the gas-phase dissociation Hguan → (CH3)2NC(NH)NCH(CH3)2 + iPr, parent molecule: N,N'-diisopropyl-N'',N''-dimethylguanidine | B2GP-PLYP-D3(BJ)//ωB97X-D3(BJ) (remark: not checked against measurements) | ΔE_diss(0 K): 3.33 eV
gas-phase dissociation SnCl3(NHMe) → SnCl2(NHMe) + Cl | PBE0-D3(BJ)//ωB97X-D3(BJ) (remark: not checked against measurements) | ΔE_diss(0 K): 3.43 eV